Within PBEsol, SeTeZn₂ (space group P3m1) is found to have a lattice parameter along the a axis of 4.126 Å, a lattice parameter c of 6.784 Å, a density of 5.599 g cm⁻³, an average nearest-neighbor distance ⟨d_NN⟩ of 2.487 Å, a smallest first-neighbour distance of tellurium of 2.576 Å and a first-shell Te bond distance (max.) of 2.624 Å. Within PBEsol, YSc₂In₂N₅ (yttrium scandium indium nitride) (space group Imm2) (biaxially strained by +1.6% in the (001) plane) is found to have a lattice parameter along the a axis of 3.331 Å, a length of lattice vector b of 4.722 Å, a lattice parameter c of 16.06 Å, a density of 6.289 g cm⁻³, an average nearest-neighbor distance ⟨d_NN⟩ of 2.281 Å and a smallest first-neighbour distance of indium of 2.302 Å. Within PBEsol, HfW₂TiO₈ (hafnium tungsten titanium oxide) (space group P2/m) is found to have a lattice parameter along the a axis of 4.812 Å, a length of lattice vector b of 2.927 Å, a lattice parameter c of 9.627 Å, a density of 8.844 g cm⁻³, an average nearest-neighbor distance ⟨d_NN⟩ of 1.983 Å and a cell angle beta (conventional cell) of 91.42 degrees. K₂Hg₂BiSb (potassium mercury bismuth antimonide) (space group P6̄m2) (under an applied pressure of 2 GPa) was studied in PBEsol, where its lattice parameter along the a axis equals 4.841 Å, its lattice parameter c equals 9.321 Å, its density equals 7.112 g cm⁻³, its average nearest-neighbor distance ⟨d_NN⟩ equals 3.065 Å, its smallest first-neighbour distance of antimony equals 2.795 Å and its first-shell Sb bond distance (max.) equals 2.795 Å. Experimentally, CoO (cubic, Fm-3m) has a density of 6.45 g/cm³ (298 K). CoO (cobalt oxide) (space group I4̄m2) was studied in PBE, where its lattice parameter along the a axis equals 3.205 Å, its lattice parameter c equals 4.404 Å, its density equals 5.500 g cm⁻³ and its average nearest-neighbor distance ⟨d_NN⟩ equals 1.944 Å. Experiment gives Zr2Ni (I4/mcm) at ambient pressure a density of 7.234 g/cm³ (single crystal, 293 K). Experiment gives Zr2Ni (I4/mcm) at ambient pressure a = 6.49, c = 5.252 Å. Within PBEsol, Zr2Ni (space group I4/mcm) (at 3 GPa) is found to have a lattice parameter along the a axis of 6.381 Å, a lattice parameter c of 5.100 Å, a density of 7.713 g cm⁻³, an average nearest-neighbor distance ⟨d_NN⟩ of 2.656 Å, a smallest first-neighbour distance of nickel of 2.550 Å and a first-shell Ni bond distance (max.) of 2.709 Å. Ga6P3As2Sb (space group Cm) (+2% biaxial strain in the (010) plane) was studied in PBEsol, where its lattice parameter along the a axis equals 13.46 Å, its length of lattice vector b equals 3.937 Å, its lattice parameter c equals 11.47 Å, its density equals 4.730 g cm⁻³, its average nearest-neighbor distance ⟨d_NN⟩ equals 2.419 Å and its smallest first-neighbour distance of phosphorus equals 2.372 Å. LiFeF₄ (lithium iron fluoride) (space group I4₁/amd) (under an applied pressure of 2.5 GPa) was studied in PBE (remark: not the ground state), where its lattice parameter along the a axis equals 6.312 Å, its lattice parameter c equals 6.737 Å, its density equals 3.434 g cm⁻³, its average nearest-neighbor distance ⟨d_NN⟩ equals 1.838 Å, its smallest first-neighbour distance of fluorine equals 1.825 Å and its first-shell F bond distance (max.) equals 1.902 Å. In₂AlGaAs₄ (indium aluminum gallium arsenide) (space group Pm) (biaxially strained by +1.5% in the (010) plane) was studied in PBE, where its lattice parameter along the a axis equals 6.999 Å, its length of lattice vector b equals 4.163 Å, its lattice parameter c equals 7.408 Å, its density equals 4.816 g cm⁻³, its average nearest-neighbor distance ⟨d_NN⟩ equals 2.548 Å and its smallest first-neighbour distance of indium equals 2.650 Å. CoNiSi2 (space group P21) (-3% uniaxial strain along [100]) was studied in PBEsol, where its lattice parameter along the a axis equals 4.281 Å, its length of lattice vector b equals 4.463 Å, its lattice parameter c equals 4.470 Å, its density equals 6.760 g cm⁻³, its average nearest-neighbor distance ⟨d_NN⟩ equals 2.295 Å and its smallest first-neighbour distance of nickel equals 2.297 Å. Zr₂NbN₃ (zirconium niobium nitride) (space group I4/mmm) (under uniaxial strain of +1.5% in the [001] direction) was studied in PBE, where its lattice parameter along the a axis equals 3.197 Å, its lattice parameter c equals 13.87 Å, its density equals 7.438 g cm⁻³, its average nearest-neighbor distance ⟨d_NN⟩ equals 2.242 Å, its smallest first-neighbour distance of niobium equals 2.261 Å and its first-shell Nb bond distance (max.) equals 2.332 Å. Within PBE+U, Cs₂F₂O₅V₂ (space group C2/c) is found to have a lattice parameter along the a axis of 14.64 Å, a length of lattice vector b of 8.391 Å, a lattice parameter c of 8.182 Å and a cell angle beta (conventional cell) of 91.00 degrees.